DFT results

At the r2SCAN level, Sc3Mg3Zn2 (R3m) shows an atomic volume of 20.2 Å^3/atom.
According to r2SCAN+rVV10, monoclinic C40H26Br2 (C2, no. 5) has an atomic volume of 10.5 Å^3/atom.
According to r2SCAN+U, monoclinic CuCaTeO5 (C2/c, no. 15) has an atomic volume of 12.5 Å^3/atom.
At the r2SCAN+rVV10 level, monoclinic Ca6As2N (P21/c, no. 14) shows an atomic volume of 26.1 Å^3/atom.